DFT results

According to DFT (r2SCAN), an ordered alloy with Ga on 1 of 16 Ru sites in Ru (P63/mmc) (neutral Ru15Ga cell of symmetry P-6m2, in tension along [0001], other stresses relaxed) (remark: run without spin, though a magnetic state lies lower at the highest stress) has a separation of the neighboring ruthenium atoms pulled apart most under tensile loading to 12.5% strain of 3.006 Å, a separation of the neighboring ruthenium atoms pulled apart most under tensile loading to 15% strain of 3.098 Å and a separation of the neighboring ruthenium atoms pulled apart most under tensile loading to 17.5% strain of 3.188 Å.